With r2SCAN+rVV10, we obtain for the band of the rock of SiH2 bonded to two Ge (one mode per cell) at the reacting site before the step SiH2* → SiH* + H* (bridging neighbouring atoms of two dimers in one row (Ge and Ge)) on otherwise clean Si(001)-2×1 (2.4 nm² cell) a harmonic frequency of 407 1/cm and an ω_harm (D in place of H) of 319 1/cm.
With rev-vdW-DF2, we obtain for the band of the in-plane vibration of H bonded to three Ru (the 2nd highest in wavenumber of 3 such; one mode per cell) at the reacting site after the step SiH2Cl* → SiH2* + Cl* (earlier: SiH2Cl2 dissociates at its bond to Cl) on Ru(0001) (clean) (supercell cross-section 1.0 nm²) (remark: such values missed their lab check in r2SCAN+rVV10; two H had left the Si atom beforehand, which the equation doesn't show; the product may have lower forms) a harmonic frequency of 826 1/cm.
Calculations on the band of the up-and-down vibration of H bonded to three Mo (mixed with the in-plane vibration of H bonded to three Mo; one mode per cell) at the reacting site after the step H2S → SH* + H* (H2S dissociates at a bond to H) on θ_O = 0.5 ML on Mo(110), threefold hollow sites, (2×1) (supercell cross-section 1.1 nm²) with r2SCAN+rVV10 (remark: such values missed their lab check in r2SCAN+rVV10; the product may have lower forms) yield a harmonic frequency of 1364 1/cm and an ω_harm (D in place of H) of 965 1/cm.
With rev-vdW-DF2, we obtain for the band of the bend of OH bonded to Si (the higher in wavenumber of 2 such; one mode per cell) at the reacting site before the step In-O-H* + HfCl4 → In-O-HfCl3* + HCl (earlier: InMe3 binds at O-H and loses Me as CH4, then H2O replaces the grafted group's Me with OH, releasing CH4 (twice)) on OH-terminated α-cristobalite SiO₂(101) with 4.9 single Si-OH groups per nm² (supercell cross-section 1.6 nm²) (remark: such values missed their lab check in r2SCAN+rVV10) a harmonic frequency of 1026 1/cm.
With r2SCAN, we obtain for a Be–Sc defect pair (Beᵢ–Sc_Ga) in wurtzite gallium nitride (charge +2, Cs symmetry, local vibrational mode: the 3rd highest of 7, mostly of atoms other than the defect's Be, in a phonon gap) (remark: its lab check passed, but had no case like this) a harmonic vibrational frequency of 511 1/cm.
With HSE06 at r2SCAN's lattice, we obtain for a P–Mg defect pair (P_C–Mg_Si) in 4H-silicon carbide (4H polytype, charge +1, nearly C3v symmetry, local vibrational mode: the highest of 3, mostly of atoms other than the defect's Mg, 2-fold degenerate, in a phonon gap) (remark: its lab check passed, but had no case like this; the ground state's spin is unsure) a harmonic vibrational frequency (96-site supercell, single k-point) of 734 1/cm.
With RPBE at r2SCAN's lattice, we obtain for a vacancy–N defect pair (Va_Zn–N_O) in zincite (zinc oxide) (charge -2, Cs symmetry, local vibrational mode: the 3rd highest of 3, in a phonon gap) (remark: its lab check passed, but had no case like this) a harmonic vibrational frequency of 322 1/cm.
With r2SCAN, we obtain for N on O's site next to N on O's site in cubic Sc2O3 (space group Ia-3) (charge +3, C1 symmetry, local vibrational mode: the only one, mainly a stretch of N-N) (remark: its lab check passed, but had no case like this) a harmonic vibrational frequency of 1898 1/cm and a harmonic frequency with ¹⁵N substituted for ¹⁴N at both N atoms of the defect of 1834 1/cm.
Calculations on the band of the O-H stretch of hydrogen-bonded OH bonded to two Hf (one mode per cell) at the reacting site after the step O-H* + SiH3(NSi2H6) → O-SiH3* + disilazane on HfO₂(1̄11) (monoclinic, hydroxylated, terminal OH 2.3/nm², bridging OH 2.3/nm²) (supercell cross-section 1.3 nm²) with rev-vdW-DF2 (remark: such values missed their lab check in r2SCAN+rVV10; the product may have lower forms) yield a harmonic frequency of 3054 1/cm.
Calculations on a gain peak (mostly the antisymmetric C-H stretch of CH3 bonded to Al) in the infrared difference spectrum (after less before, reacting groups only, field normal to the surface, 20 cm-1 line width) of the step O-H* + AlMe3 → O-AlMe2* + CH4 on amorphous InGaZnO₄ with a surface OH density of 6.9 nm⁻² (supercell cross-section 1.2 nm²) with r2SCAN+rVV10 (remark: such values missed their lab check in r2SCAN+rVV10; one small patch, and a learned potential made the glass; the product may have lower forms) yield a harmonic frequency of 3058 1/cm.
Calculations on a vacancy–P defect pair (Va_Te–P_Te) in zinc telluride (ZnTe) (space group F4̄3m, no. 216) (charge +1, Cs symmetry, local vibrational mode: the 2nd highest of 4) with PBEsol at r2SCAN's lattice yield a harmonic vibrational frequency (64-site supercell, single k-point) of 344 1/cm.
With rev-vdW-DF2, we obtain for the band of the rock of CH3 bonded to Ir (mixed with the rock of CH3 bonded to Ga; 2 modes per cell) at the reacting site after the step GaMe3 → GaMe2* + Me* on bare Ir(111) (1.0 nm² cell) (remark: such values missed their lab check in r2SCAN+rVV10; the product may have lower forms) a mean harmonic wavenumber weighted by IR intensity of 741 1/cm.
With r2SCAN, we obtain for a H–N defect pair (Hᵢ–N_O) in bixbyite yttria (charge 0, C1 symmetry, local vibrational mode: the highest of 3, mainly a stretch of N-H) a harmonic vibrational frequency of 3279 1/cm, a harmonic frequency with the defect's H replaced by D of 2395 1/cm and a harmonic LVM frequency (defect nitrogen as ¹⁵N instead of ¹⁴N) of 3272 1/cm.
With HSE06 at r2SCAN's lattice, we obtain for a C atom occupying an As lattice site in cubic boron arsenide (charge -1, Td symmetry, local vibrational mode: the 3rd highest of 4, mostly of atoms other than the defect's C, degenerate, in a phonon gap) (remark: its lab check passed, but had no case like this) a harmonic vibrational frequency (64-site supercell, single k-point) of 576 1/cm.
With PBEsol at r2SCAN's lattice, we obtain for N on O's site in α-SnO (space group P4/nmm) (charge -1, S4 but nearly D2d symmetry, local vibrational mode: the only one, 2-fold degenerate) (remark: its lab check passed, but had no case like this) a harmonic vibrational frequency of 545 1/cm.
Calculations on the band of the rock of CH3 bonded to N (mixed with the antisymmetric N-C stretch of CH3 bonded to N; the 4th highest in wavenumber of 4 such; one mode per cell) at the reacting site after the step SiMe3(NMe2) → SiMe3* + NMe2* on Cu(100) (clean) (supercell cross-section 1.0 nm²) with r2SCAN+rVV10 (remark: such values missed their lab check in r2SCAN+rVV10; the product may have lower forms) yield a harmonic frequency of 1033 1/cm and an ω_harm (D in place of H) of 807 1/cm.